Relaxed structures from a DFT study of these cases:
- a 2-atom Ni cluster on Pt(111)
- a single Ni adatom on Pt(111)
- a 3-atom Ni cluster on Pt(111)
- a 4-atom Ni cluster on Pt(111)
- a 5-atom Ni cluster on Pt(111)
- a 6-atom Ni cluster on Pt(111)

They can include metastable forms and reference structures, such as a clean host or a free molecule. Learned potentials proposed many of the starting structures, and made any amorphous part.

A slab (Ni4Pt64, net moment 5.6 μB), relaxed in RPBE with the first 32 atoms held:
68
Lattice="11.2939 0 0 5.6469 9.7808 0 0 0 25.7336" pbc="T T F"
Pt 1.412 0.815 2.034
Pt 4.235 0.815 2.034
Pt 7.059 0.815 2.034
Pt 9.883 0.815 2.034
Pt 2.824 3.26 2.034
Pt 5.647 3.26 2.034
Pt 8.471 3.26 2.034
Pt 11.294 3.26 2.034
Pt 4.235 5.705 2.034
Pt 7.059 5.705 2.034
Pt 9.883 5.705 2.034
Pt 12.706 5.705 2.034
Pt 5.647 8.15 2.034
Pt 8.471 8.15 2.034
Pt 11.294 8.15 2.034
Pt 14.117 8.15 2.034
Pt 2.824 1.631 4.339
Pt 5.647 1.631 4.339
Pt 8.471 1.631 4.339
Pt 11.294 1.631 4.339
Pt 4.235 4.076 4.339
Pt 7.059 4.076 4.339
Pt 9.883 4.076 4.339
Pt 12.706 4.076 4.339
Pt 5.647 6.521 4.339
Pt 8.471 6.521 4.339
Pt 11.294 6.521 4.339
Pt 14.117 6.521 4.339
Pt 7.059 8.966 4.339
Pt 9.883 8.966 4.339
Pt 12.706 8.966 4.339
Pt 15.529 8.966 4.339
Pt 8.47 0.001 6.633
Pt 4.237 2.445 6.616
Pt 12.703 2.444 6.616
Pt 7.064 2.453 6.629
Pt 9.876 2.452 6.629
Pt 5.656 4.896 6.611
Pt 8.47 4.886 6.637
Pt 11.284 4.896 6.611
Pt 14.117 4.893 6.616
Pt 4.243 7.337 6.629
Pt 7.053 7.339 6.637
Pt 9.887 7.339 6.637
Pt 12.697 7.338 6.629
Pt 5.649 9.773 6.629
Pt 8.47 9.77 6.611
Pt 11.29 9.773 6.629
Pt 1.454 0.814 8.944
Pt 4.19 0.815 8.943
Pt 6.954 0.876 8.891
Pt 9.984 0.875 8.891
Pt 2.822 3.26 8.942
Pt 5.624 3.3 8.943
Pt 11.314 3.299 8.944
Pt 4.257 5.668 8.944
Pt 12.682 5.668 8.943
Pt 14.117 8.031 8.891
Pt 8.469 3.281 9.038
Pt 7.068 5.712 8.958
Pt 9.871 5.712 8.958
Pt 5.662 8.142 9.038
Pt 8.47 8.139 8.958
Pt 11.277 8.142 9.038
Ni 8.468 1.407 10.869
Ni 12.9 9.079 10.87
Ni 15.333 9.079 10.87
Ni 8.47 0.002 12.732

A slab (Ni5Pt64, net moment 0.2 μB), relaxed in r2SCAN+rVV10 with the first 32 atoms held:
69
Lattice="11.1036 0 0 5.5518 9.616 0 0 0 25.3" pbc="T T F"
Pt 1.388 0.801 2
Pt 4.164 0.801 2
Pt 6.94 0.801 2
Pt 9.716 0.801 2
Pt 2.776 3.205 2
Pt 5.552 3.205 2
Pt 8.328 3.205 2
Pt 11.104 3.205 2
Pt 4.164 5.609 2
Pt 6.94 5.609 2
Pt 9.716 5.609 2
Pt 12.492 5.609 2
Pt 5.552 8.013 2
Pt 8.328 8.013 2
Pt 11.104 8.013 2
Pt 13.879 8.013 2
Pt 2.776 1.603 4.266
Pt 5.552 1.603 4.266
Pt 8.328 1.603 4.266
Pt 11.104 1.603 4.266
Pt 4.164 4.007 4.266
Pt 6.94 4.007 4.266
Pt 9.716 4.007 4.266
Pt 12.492 4.007 4.266
Pt 5.552 6.411 4.266
Pt 8.328 6.411 4.266
Pt 11.104 6.411 4.266
Pt 13.879 6.411 4.266
Pt 6.94 8.815 4.266
Pt 9.716 8.815 4.266
Pt 12.492 8.815 4.266
Pt 15.267 8.815 4.266
Pt 5.563 0.001 6.52
Pt 1.391 2.406 6.525
Pt 4.171 2.4 6.505
Pt 6.953 2.401 6.536
Pt 9.724 2.426 6.513
Pt 5.559 4.813 6.514
Pt 8.338 4.815 6.534
Pt 11.1 4.827 6.529
Pt 13.879 4.817 6.505
Pt 6.951 7.218 6.534
Pt 9.708 7.208 6.548
Pt 12.497 7.222 6.52
Pt 15.271 7.225 6.536
Pt 5.575 9.612 6.513
Pt 8.342 9.604 6.529
Pt 13.87 9.611 6.52
Pt 9.73 0.81 8.689
Pt 4.201 0.801 8.816
Pt 1.485 0.864 8.826
Pt 2.835 3.24 8.806
Pt 5.535 3.21 8.811
Pt 8.246 3.238 8.834
Pt 11.206 3.259 8.826
Pt 4.159 5.594 8.811
Pt 6.944 5.613 8.818
Pt 12.509 5.643 8.816
Pt 5.539 7.927 8.834
Pt 11.102 8.013 8.819
Pt 6.908 0.791 8.89
Pt 9.725 5.625 8.914
Pt 8.346 8.014 8.914
Pt 13.854 7.992 8.89
Ni 8.559 1.529 10.727
Ni 10.99 1.538 10.717
Ni 9.721 3.745 10.702
Ni 6.716 8.951 10.702
Ni 15.319 9.052 10.727

A slab (Ni5Pt64, net moment 8.3 μB), relaxed in r2SCAN+rVV10 with the first 32 atoms held:
69
Lattice="11.1036 0 0 5.5518 9.616 0 0 0 25.3" pbc="T T F"
Pt 1.388 0.801 2
Pt 4.164 0.801 2
Pt 6.94 0.801 2
Pt 9.716 0.801 2
Pt 2.776 3.205 2
Pt 5.552 3.205 2
Pt 8.328 3.205 2
Pt 11.104 3.205 2
Pt 4.164 5.609 2
Pt 6.94 5.609 2
Pt 9.716 5.609 2
Pt 12.492 5.609 2
Pt 5.552 8.013 2
Pt 8.328 8.013 2
Pt 11.104 8.013 2
Pt 13.879 8.013 2
Pt 2.776 1.603 4.266
Pt 5.552 1.603 4.266
Pt 8.328 1.603 4.266
Pt 11.104 1.603 4.266
Pt 4.164 4.007 4.266
Pt 6.94 4.007 4.266
Pt 9.716 4.007 4.266
Pt 12.492 4.007 4.266
Pt 5.552 6.411 4.266
Pt 8.328 6.411 4.266
Pt 11.104 6.411 4.266
Pt 13.879 6.411 4.266
Pt 6.94 8.815 4.266
Pt 9.716 8.815 4.266
Pt 12.492 8.815 4.266
Pt 15.267 8.815 4.266
Pt 2.772 0.002 6.509
Pt 4.168 2.403 6.531
Pt 6.934 2.407 6.516
Pt 9.716 2.41 6.515
Pt 12.48 2.403 6.531
Pt 5.55 4.789 6.527
Pt 8.324 4.811 6.522
Pt 11.096 4.792 6.527
Pt 13.874 4.801 6.514
Pt 4.163 7.198 6.535
Pt 6.926 7.208 6.519
Pt 9.719 7.21 6.52
Pt 12.482 7.199 6.535
Pt 5.566 9.591 6.508
Pt 11.082 9.59 6.506
Pt 13.876 9.598 6.503
Pt 6.886 0.781 8.71
Pt 9.753 0.789 8.708
Pt 1.405 0.794 8.813
Pt 4.135 0.791 8.812
Pt 2.774 3.187 8.812
Pt 8.325 3.281 8.809
Pt 4.172 5.56 8.817
Pt 6.927 5.635 8.807
Pt 9.721 5.636 8.81
Pt 12.476 5.559 8.818
Pt 13.87 7.902 8.814
Pt 8.321 8.011 8.799
Pt 5.538 3.205 8.903
Pt 11.112 3.211 8.903
Pt 5.553 7.99 8.899
Pt 11.087 7.986 8.902
Ni 7.099 2.165 10.707
Ni 9.558 2.167 10.71
Ni 12.64 9.011 10.71
Ni 15.1 9.012 10.704
Ni 8.325 0.777 12.107

A slab (Ni5Pt64, net moment 3.7 μB), relaxed in r2SCAN+rVV10 with the first 32 atoms held:
69
Lattice="11.1036 0 0 5.5518 9.616 0 0 0 25.3" pbc="T T F"
Pt 1.388 0.801 2
Pt 4.164 0.801 2
Pt 6.94 0.801 2
Pt 9.716 0.801 2
Pt 2.776 3.205 2
Pt 5.552 3.205 2
Pt 8.328 3.205 2
Pt 11.104 3.205 2
Pt 4.164 5.609 2
Pt 6.94 5.609 2
Pt 9.716 5.609 2
Pt 12.492 5.609 2
Pt 5.552 8.013 2
Pt 8.328 8.013 2
Pt 11.104 8.013 2
Pt 13.879 8.013 2
Pt 2.776 1.603 4.266
Pt 5.552 1.603 4.266
Pt 8.328 1.603 4.266
Pt 11.104 1.603 4.266
Pt 4.164 4.007 4.266
Pt 6.94 4.007 4.266
Pt 9.716 4.007 4.266
Pt 12.492 4.007 4.266
Pt 5.552 6.411 4.266
Pt 8.328 6.411 4.266
Pt 11.104 6.411 4.266
Pt 13.879 6.411 4.266
Pt 6.94 8.815 4.266
Pt 9.716 8.815 4.266
Pt 12.492 8.815 4.266
Pt 15.267 8.815 4.266
Pt 5.55 0.001 6.515
Pt 8.325 0.002 6.506
Pt 1.398 2.399 6.53
Pt 4.15 2.413 6.528
Pt 6.939 2.407 6.515
Pt 9.717 2.405 6.53
Pt 2.786 4.803 6.529
Pt 5.565 4.817 6.524
Pt 8.318 4.799 6.522
Pt 11.121 4.799 6.518
Pt 4.169 7.212 6.517
Pt 6.952 7.205 6.544
Pt 9.72 7.226 6.522
Pt 12.492 7.212 6.53
Pt 5.555 9.613 6.517
Pt 8.327 9.601 6.524
Pt 9.711 5.613 8.706
Pt 1.404 0.775 8.815
Pt 4.16 0.808 8.803
Pt 6.929 0.808 8.805
Pt 9.704 0.763 8.81
Pt 11.091 3.102 8.815
Pt 5.546 3.207 8.803
Pt 4.196 5.61 8.815
Pt 12.576 5.674 8.814
Pt 5.555 8.012 8.818
Pt 13.907 8.044 8.81
Pt 2.777 3.205 8.905
Pt 8.291 3.166 8.863
Pt 6.911 5.61 8.895
Pt 8.314 8.04 8.895
Pt 11.121 8.066 8.863
Ni 9.751 4.09 10.684
Ni 12.277 4.131 10.703
Ni 8.501 6.312 10.741
Ni 11.05 6.339 10.684
Ni 9.902 5.502 12.464

A slab (Ni5Pt64, net moment 7 μB), relaxed in RPBE with the first 32 atoms held:
69
Lattice="11.2939 0 0 5.6469 9.7808 0 0 0 25.7336" pbc="T T F"
Pt 1.412 0.815 2.034
Pt 4.235 0.815 2.034
Pt 7.059 0.815 2.034
Pt 9.883 0.815 2.034
Pt 2.824 3.26 2.034
Pt 5.647 3.26 2.034
Pt 8.471 3.26 2.034
Pt 11.294 3.26 2.034
Pt 4.235 5.705 2.034
Pt 7.059 5.705 2.034
Pt 9.883 5.705 2.034
Pt 12.706 5.705 2.034
Pt 5.647 8.15 2.034
Pt 8.471 8.15 2.034
Pt 11.294 8.15 2.034
Pt 14.117 8.15 2.034
Pt 2.824 1.631 4.339
Pt 5.647 1.631 4.339
Pt 8.471 1.631 4.339
Pt 11.294 1.631 4.339
Pt 4.235 4.076 4.339
Pt 7.059 4.076 4.339
Pt 9.883 4.076 4.339
Pt 12.706 4.076 4.339
Pt 5.647 6.521 4.339
Pt 8.471 6.521 4.339
Pt 11.294 6.521 4.339
Pt 14.117 6.521 4.339
Pt 7.059 8.966 4.339
Pt 9.883 8.966 4.339
Pt 12.706 8.966 4.339
Pt 15.529 8.966 4.339
Pt 1.413 2.446 6.636
Pt 4.24 2.436 6.608
Pt 7.069 2.443 6.645
Pt 9.887 2.462 6.625
Pt 5.649 4.892 6.619
Pt 8.478 4.892 6.641
Pt 11.286 4.906 6.635
Pt 14.112 4.9 6.608
Pt 7.063 7.342 6.641
Pt 12.707 7.347 6.629
Pt 15.532 7.346 6.645
Pt 5.663 9.777 6.625
Pt 8.48 9.767 6.635
Pt 11.305 9.777 6.629
Pt 14.108 9.776 6.63
Pt 9.866 7.327 6.66
Pt 9.886 0.818 8.812
Pt 2.888 3.298 8.943
Pt 4.267 0.805 8.959
Pt 7.001 0.79 9.037
Pt 1.522 0.889 8.958
Pt 5.612 3.257 8.953
Pt 8.356 3.292 8.973
Pt 11.412 3.32 8.958
Pt 4.214 5.678 8.953
Pt 7.053 5.703 8.952
Pt 12.712 5.739 8.96
Pt 5.616 8.037 8.973
Pt 11.276 8.141 8.968
Pt 14.067 8.114 9.037
Pt 9.88 5.717 9.059
Pt 8.479 8.145 9.059
Ni 8.697 1.568 10.862
Ni 11.154 1.55 10.866
Ni 9.895 3.759 10.854
Ni 6.79 9.136 10.855
Ni 15.587 9.194 10.862

A slab (Ni5Pt64, net moment 6.9 μB), relaxed in RPBE with the first 32 atoms held:
69
Lattice="11.2939 0 0 5.6469 9.7808 0 0 0 25.7336" pbc="T T F"
Pt 1.412 0.815 2.034
Pt 4.235 0.815 2.034
Pt 7.059 0.815 2.034
Pt 9.883 0.815 2.034
Pt 2.824 3.26 2.034
Pt 5.647 3.26 2.034
Pt 8.471 3.26 2.034
Pt 11.294 3.26 2.034
Pt 4.235 5.705 2.034
Pt 7.059 5.705 2.034
Pt 9.883 5.705 2.034
Pt 12.706 5.705 2.034
Pt 5.647 8.15 2.034
Pt 8.471 8.15 2.034
Pt 11.294 8.15 2.034
Pt 14.117 8.15 2.034
Pt 2.824 1.631 4.339
Pt 5.647 1.631 4.339
Pt 8.471 1.631 4.339
Pt 11.294 1.631 4.339
Pt 4.235 4.076 4.339
Pt 7.059 4.076 4.339
Pt 9.883 4.076 4.339
Pt 12.706 4.076 4.339
Pt 5.647 6.521 4.339
Pt 8.471 6.521 4.339
Pt 11.294 6.521 4.339
Pt 14.117 6.521 4.339
Pt 7.059 8.966 4.339
Pt 9.883 8.966 4.339
Pt 12.706 8.966 4.339
Pt 15.529 8.966 4.339
Pt 2.823 0.003 6.617
Pt 4.245 2.447 6.643
Pt 12.696 2.447 6.643
Pt 7.059 2.452 6.627
Pt 9.881 2.453 6.626
Pt 2.824 4.881 6.625
Pt 5.65 4.875 6.637
Pt 8.47 4.906 6.623
Pt 11.291 4.874 6.637
Pt 4.238 7.319 6.646
Pt 7.048 7.337 6.636
Pt 9.893 7.338 6.636
Pt 12.703 7.318 6.646
Pt 5.664 9.753 6.611
Pt 11.277 9.753 6.611
Pt 14.118 9.752 6.608
Pt 7.012 0.801 8.823
Pt 9.923 0.804 8.821
Pt 8.47 8.148 8.95
Pt 1.436 0.802 8.954
Pt 4.208 0.802 8.955
Pt 2.823 3.233 8.964
Pt 8.47 3.371 8.957
Pt 4.25 5.641 8.966
Pt 12.692 5.641 8.966
Pt 7.048 5.739 8.96
Pt 9.894 5.74 8.959
Pt 14.117 8.004 8.967
Pt 5.642 3.261 9.056
Pt 11.299 3.262 9.055
Pt 5.651 8.123 9.053
Pt 11.289 8.123 9.054
Ni 7.256 2.15 10.878
Ni 9.69 2.151 10.879
Ni 12.896 9.209 10.87
Ni 15.343 9.211 10.87
Ni 8.473 0.788 12.379

A slab (Ni6Pt64, net moment 1.7 μB), relaxed in r2SCAN+rVV10 with the first 32 atoms held:
70
Lattice="11.1036 0 0 5.5518 9.616 0 0 0 25.3" pbc="T T F"
Pt 1.388 0.801 2
Pt 4.164 0.801 2
Pt 6.94 0.801 2
Pt 9.716 0.801 2
Pt 2.776 3.205 2
Pt 5.552 3.205 2
Pt 8.328 3.205 2
Pt 11.104 3.205 2
Pt 4.164 5.609 2
Pt 6.94 5.609 2
Pt 9.716 5.609 2
Pt 12.492 5.609 2
Pt 5.552 8.013 2
Pt 8.328 8.013 2
Pt 11.104 8.013 2
Pt 13.879 8.013 2
Pt 2.776 1.603 4.266
Pt 5.552 1.603 4.266
Pt 8.328 1.603 4.266
Pt 11.104 1.603 4.266
Pt 4.164 4.007 4.266
Pt 6.94 4.007 4.266
Pt 9.716 4.007 4.266
Pt 12.492 4.007 4.266
Pt 5.552 6.411 4.266
Pt 8.328 6.411 4.266
Pt 11.104 6.411 4.266
Pt 13.879 6.411 4.266
Pt 6.94 8.815 4.266
Pt 9.716 8.815 4.266
Pt 12.492 8.815 4.266
Pt 15.267 8.815 4.266
Pt 4.163 2.394 6.506
Pt 6.944 2.402 6.529
Pt 9.715 2.423 6.513
Pt 12.486 2.402 6.529
Pt 5.56 4.813 6.506
Pt 8.339 4.82 6.535
Pt 11.091 4.821 6.535
Pt 13.87 4.813 6.506
Pt 6.956 7.216 6.535
Pt 12.474 7.216 6.535
Pt 15.267 7.217 6.529
Pt 5.567 9.606 6.513
Pt 8.331 9.599 6.535
Pt 11.098 9.599 6.535
Pt 13.862 9.607 6.514
Pt 9.715 7.212 6.579
Pt 9.714 0.801 8.695
Pt 4.162 0.795 8.822
Pt 1.456 0.851 8.837
Pt 6.867 0.851 8.837
Pt 2.81 3.226 8.808
Pt 5.513 3.226 8.809
Pt 8.246 3.241 8.837
Pt 11.181 3.241 8.837
Pt 4.162 5.567 8.809
Pt 6.943 5.612 8.822
Pt 12.484 5.612 8.822
Pt 5.541 7.926 8.837
Pt 13.886 7.927 8.837
Pt 9.713 5.62 8.944
Pt 8.335 8.007 8.944
Pt 11.092 8.007 8.943
Ni 8.486 1.509 10.729
Ni 10.941 1.51 10.729
Ni 9.714 3.724 10.722
Ni 6.694 8.955 10.722
Ni 12.733 8.955 10.722
Ni 15.265 9 10.729

A slab (Ni6Pt64, net moment 2.6 μB), relaxed in r2SCAN+rVV10 with the first 32 atoms held:
70
Lattice="11.1036 0 0 5.5518 9.616 0 0 0 25.3" pbc="T T F"
Pt 1.388 0.801 2
Pt 4.164 0.801 2
Pt 6.94 0.801 2
Pt 9.716 0.801 2
Pt 2.776 3.205 2
Pt 5.552 3.205 2
Pt 8.328 3.205 2
Pt 11.104 3.205 2
Pt 4.164 5.609 2
Pt 6.94 5.609 2
Pt 9.716 5.609 2
Pt 12.492 5.609 2
Pt 5.552 8.013 2
Pt 8.328 8.013 2
Pt 11.104 8.013 2
Pt 13.879 8.013 2
Pt 2.776 1.603 4.266
Pt 5.552 1.603 4.266
Pt 8.328 1.603 4.266
Pt 11.104 1.603 4.266
Pt 4.164 4.007 4.266
Pt 6.94 4.007 4.266
Pt 9.716 4.007 4.266
Pt 12.492 4.007 4.266
Pt 5.552 6.411 4.266
Pt 8.328 6.411 4.266
Pt 11.104 6.411 4.266
Pt 13.879 6.411 4.266
Pt 6.94 8.815 4.266
Pt 9.716 8.815 4.266
Pt 12.492 8.815 4.266
Pt 15.267 8.815 4.266
Pt 2.775 0.01 6.508
Pt 5.553 0.006 6.518
Pt 8.332 0.009 6.537
Pt 11.099 0.018 6.535
Pt 1.402 2.413 6.532
Pt 6.936 2.408 6.545
Pt 5.565 4.801 6.519
Pt 8.342 4.782 6.511
Pt 11.107 4.793 6.507
Pt 13.871 4.798 6.523
Pt 6.942 7.218 6.513
Pt 9.719 7.204 6.506
Pt 12.495 7.211 6.528
Pt 15.269 7.23 6.514
Pt 4.165 2.417 6.552
Pt 9.706 2.381 6.556
Pt 4.153 5.614 8.712
Pt 1.4 0.834 8.825
Pt 4.147 0.783 8.823
Pt 6.93 0.801 8.827
Pt 11.093 3.18 8.82
Pt 7.043 5.64 8.764
Pt 9.741 5.587 8.802
Pt 12.426 5.576 8.833
Pt 8.375 8.041 8.806
Pt 11.073 8.014 8.811
Pt 13.794 8.049 8.823
Pt 5.638 8.065 8.807
Pt 5.513 3.128 8.879
Pt 2.754 3.192 8.94
Pt 8.34 3.174 8.907
Pt 9.717 0.778 8.96
Ni 6.778 4.17 10.696
Ni 13.881 6.343 10.667
Ni 5.61 6.36 10.651
Ni 4.27 4.302 10.804
Ni 15.257 8.404 10.773
Ni 4.211 6.257 12.389

A slab (Ni6Pt64, net moment 6.3 μB), relaxed in r2SCAN+rVV10 with the first 32 atoms held:
70
Lattice="11.1036 0 0 5.5518 9.616 0 0 0 25.3" pbc="T T F"
Pt 1.388 0.801 2
Pt 4.164 0.801 2
Pt 6.94 0.801 2
Pt 9.716 0.801 2
Pt 2.776 3.205 2
Pt 5.552 3.205 2
Pt 8.328 3.205 2
Pt 11.104 3.205 2
Pt 4.164 5.609 2
Pt 6.94 5.609 2
Pt 9.716 5.609 2
Pt 12.492 5.609 2
Pt 5.552 8.013 2
Pt 8.328 8.013 2
Pt 11.104 8.013 2
Pt 13.879 8.013 2
Pt 2.776 1.603 4.266
Pt 5.552 1.603 4.266
Pt 8.328 1.603 4.266
Pt 11.104 1.603 4.266
Pt 4.164 4.007 4.266
Pt 6.94 4.007 4.266
Pt 9.716 4.007 4.266
Pt 12.492 4.007 4.266
Pt 5.552 6.411 4.266
Pt 8.328 6.411 4.266
Pt 11.104 6.411 4.266
Pt 13.879 6.411 4.266
Pt 6.94 8.815 4.266
Pt 9.716 8.815 4.266
Pt 12.492 8.815 4.266
Pt 15.267 8.815 4.266
Pt 0.003 0.001 6.518
Pt 2.774 0 6.491
Pt 4.162 2.412 6.515
Pt 6.936 2.402 6.507
Pt 9.745 2.404 6.507
Pt 12.496 2.424 6.522
Pt 2.797 4.825 6.539
Pt 5.554 4.824 6.543
Pt 8.342 4.834 6.507
Pt 11.12 4.818 6.543
Pt 6.942 7.215 6.518
Pt 9.735 7.206 6.522
Pt 12.516 7.222 6.539
Pt 11.109 9.611 6.515
Pt 13.894 9.611 6.543
Pt 15.263 7.21 6.563
Pt 8.354 3.221 8.688
Pt 1.435 0.815 8.805
Pt 4.135 0.785 8.8
Pt 6.873 0.757 8.802
Pt 9.82 0.789 8.828
Pt 2.769 3.225 8.825
Pt 5.479 3.171 8.802
Pt 12.526 5.63 8.837
Pt 6.981 5.706 8.828
Pt 5.584 8.032 8.818
Pt 8.363 8.048 8.805
Pt 11.117 7.999 8.825
Pt 11.169 3.239 8.887
Pt 4.177 5.631 8.937
Pt 9.777 5.65 8.888
Pt 13.904 8.015 8.937
Ni 8.334 0.276 10.713
Ni 7 2.44 10.657
Ni 9.589 2.461 10.706
Ni 5.793 4.677 10.713
Ni 8.313 4.67 10.707
Ni 8.207 3.135 12.445

A slab (Ni6Pt64, net moment 8.4 μB), relaxed in RPBE with the first 32 atoms held:
70
Lattice="11.2939 0 0 5.6469 9.7808 0 0 0 25.7336" pbc="T T F"
Pt 1.412 0.815 2.034
Pt 4.235 0.815 2.034
Pt 7.059 0.815 2.034
Pt 9.883 0.815 2.034
Pt 2.824 3.26 2.034
Pt 5.647 3.26 2.034
Pt 8.471 3.26 2.034
Pt 11.294 3.26 2.034
Pt 4.235 5.705 2.034
Pt 7.059 5.705 2.034
Pt 9.883 5.705 2.034
Pt 12.706 5.705 2.034
Pt 5.647 8.15 2.034
Pt 8.471 8.15 2.034
Pt 11.294 8.15 2.034
Pt 14.117 8.15 2.034
Pt 2.824 1.631 4.339
Pt 5.647 1.631 4.339
Pt 8.471 1.631 4.339
Pt 11.294 1.631 4.339
Pt 4.235 4.076 4.339
Pt 7.059 4.076 4.339
Pt 9.883 4.076 4.339
Pt 12.706 4.076 4.339
Pt 5.647 6.521 4.339
Pt 8.471 6.521 4.339
Pt 11.294 6.521 4.339
Pt 14.117 6.521 4.339
Pt 7.059 8.966 4.339
Pt 9.883 8.966 4.339
Pt 12.706 8.966 4.339
Pt 15.529 8.966 4.339
Pt 4.235 2.434 6.609
Pt 7.065 2.443 6.64
Pt 12.7 2.443 6.64
Pt 9.882 2.463 6.622
Pt 5.657 4.897 6.609
Pt 8.484 4.902 6.641
Pt 11.28 4.902 6.641
Pt 14.107 4.897 6.609
Pt 7.075 7.343 6.641
Pt 12.69 7.343 6.641
Pt 15.529 7.343 6.639
Pt 5.662 9.773 6.622
Pt 8.473 9.764 6.641
Pt 11.292 9.764 6.641
Pt 14.103 9.773 6.622
Pt 9.882 7.336 6.698
Pt 9.882 0.816 8.805
Pt 2.871 3.288 8.946
Pt 5.6 3.289 8.946
Pt 4.235 5.651 8.946
Pt 4.235 0.808 8.96
Pt 1.501 0.879 8.972
Pt 6.97 0.879 8.972
Pt 8.371 3.307 8.972
Pt 11.394 3.306 8.972
Pt 7.066 5.71 8.96
Pt 12.699 5.71 8.96
Pt 5.637 8.042 8.972
Pt 14.128 8.042 8.972
Pt 9.882 5.715 9.085
Pt 8.478 8.147 9.085
Pt 11.286 8.147 9.085
Ni 8.643 1.531 10.874
Ni 11.121 1.531 10.874
Ni 9.882 3.729 10.877
Ni 6.758 9.14 10.878
Ni 13.006 9.14 10.878
Ni 15.529 9.166 10.874

A slab (Ni6Pt64, net moment 7.7 μB), relaxed in RPBE with the first 32 atoms held:
70
Lattice="11.2939 0 0 5.6469 9.7808 0 0 0 25.7336" pbc="T T F"
Pt 1.412 0.815 2.034
Pt 4.235 0.815 2.034
Pt 7.059 0.815 2.034
Pt 9.883 0.815 2.034
Pt 2.824 3.26 2.034
Pt 5.647 3.26 2.034
Pt 8.471 3.26 2.034
Pt 11.294 3.26 2.034
Pt 4.235 5.705 2.034
Pt 7.059 5.705 2.034
Pt 9.883 5.705 2.034
Pt 12.706 5.705 2.034
Pt 5.647 8.15 2.034
Pt 8.471 8.15 2.034
Pt 11.294 8.15 2.034
Pt 14.117 8.15 2.034
Pt 2.824 1.631 4.339
Pt 5.647 1.631 4.339
Pt 8.471 1.631 4.339
Pt 11.294 1.631 4.339
Pt 4.235 4.076 4.339
Pt 7.059 4.076 4.339
Pt 9.883 4.076 4.339
Pt 12.706 4.076 4.339
Pt 5.647 6.521 4.339
Pt 8.471 6.521 4.339
Pt 11.294 6.521 4.339
Pt 14.117 6.521 4.339
Pt 7.059 8.966 4.339
Pt 9.883 8.966 4.339
Pt 12.706 8.966 4.339
Pt 15.529 8.966 4.339
Pt 2.818 0.014 6.612
Pt 5.641 0.008 6.621
Pt 8.467 0.005 6.645
Pt 11.286 0.02 6.639
Pt 1.421 2.457 6.641
Pt 5.658 4.886 6.624
Pt 8.481 4.864 6.616
Pt 11.292 4.877 6.614
Pt 14.1 4.884 6.627
Pt 7.056 7.341 6.628
Pt 9.881 7.328 6.61
Pt 12.708 7.337 6.634
Pt 15.529 7.357 6.621
Pt 9.861 2.423 6.668
Pt 4.236 2.463 6.661
Pt 7.048 2.453 6.653
Pt 4.226 5.72 8.809
Pt 7.174 5.749 8.899
Pt 9.898 5.687 8.944
Pt 8.514 8.192 8.942
Pt 11.25 8.155 8.947
Pt 4.204 0.796 8.962
Pt 7.037 0.819 8.964
Pt 1.412 0.853 8.968
Pt 5.589 3.17 9.021
Pt 11.27 3.237 8.963
Pt 12.614 5.673 8.977
Pt 5.731 8.22 8.958
Pt 14.01 8.195 8.97
Pt 9.87 0.794 9.077
Pt 2.784 3.248 9.075
Pt 8.473 3.234 9.052
Ni 5.725 6.444 10.807
Ni 14.122 6.407 10.816
Ni 6.868 4.236 10.86
Ni 4.34 4.422 10.951
Ni 15.53 8.336 11.005
Ni 4.295 6.327 12.594
